At the DFT-r2SCAN level, zinc blende AlN with Zn on 16.7% of the cation sites and Ta on 8.33% of the cation sites (stress-free, one quasi-random Al36Zn8Ta4N48 cell) (remark: not checked against measurements) shows an energy relative to the wurtzite phase of 90.4 meV per formula unit.

According to HSE06 on r2SCAN+rVV10 geometries, AlN in the flat-layer P6_3/mmc-type hexagonal structure (planarity imposed), with Li on 4.17% and V on 4.17% of cation sites (unstressed, disorder represented by a single Al44Li2V2N48 quasirandom cell) (remark: not checked against measurements) has an energy relative to the wurtzite phase of 162.4 meV per formula unit.

At the r2SCAN+rVV10 level, zinc-blende AlN with charge-compensating vacancies on 2.08% of the cation sublattice and 2.08% of the N sublattice (variable-cell relaxation to zero stress, Al47N47 supercell) (remark: not checked against measurements) shows an energy relative to the wurtzite phase of 62.7 meV per formula unit.

At the DFT-r2SCAN level, Zn-doped rocksalt AlN with 12.5% cation substitution and charge-compensating vacancies on 4.17% of the nitrogen sites (unstressed, disorder represented by a single Al42Zn6N46 quasirandom cell) (remark: the same calculation in r2SCAN+rVV10 missed its lab check) shows an energy relative to the wurtzite phase of 371.5 meV per formula unit.